Compound; Symmetry; Method; Remark; Calculated SOC-corrected band gap [eV]; measured
CuIrS4; P21/c; DFT (r2SCAN); -; 0.00; -
tetragonal ScPd6Bi; P4/mmm, tetragonal; DFT (r2SCAN); -; 0.00; -
hexagonal NpB2; P6/mmm, hexagonal; DFT (r2SCAN); -; 0.00; -
orthorhombic CuAuIn2; Amm2, orthorhombic; DFT (r2SCAN); -; 0.00; -
triclinic InAl2B28; P1, triclinic; hybrid DFT (HSE06); -; 0.00; -
cubic SrPt3O4; Pm-3n, cubic; hybrid DFT (HSE06); -; 0.00; -
La8PdAu2; C2/m; DFT (r2SCAN); -; 0.00; -
monoclinic Sc5SnTe5; C2/m, monoclinic; r²SCAN+rVV10; -; 0.00; -
PdSi64; P-43m; hybrid DFT (HSE06); -; 1.10; -
SrCaSnN; Cmcm; hybrid DFT (HSE06); -; 0.00; -
cubic PtSbSe; P213, cubic; hybrid DFT (HSE06); -; 0.00; -
monoclinic SrPd2Sb2; P21/m, monoclinic; hybrid DFT (HSE06); -; 0.00; SrPd2Sb2 (ThCr2Si2 type, I4/mmm): band gap 0 eV (a metal, no gap)
La8Cu2Au; C2/m; DFT (r2SCAN); -; 0.00; -
orthorhombic Si2Te; Cmcm, orthorhombic; hybrid DFT (HSE06); -; 0.05; -
Dy5Tl3; I4/mcm; DFT (r2SCAN); 4f levels left out; 0.00; -
rhombohedral ScHf3Mo8; R3m, rhombohedral; DFT (r2SCAN); -; 0.00; -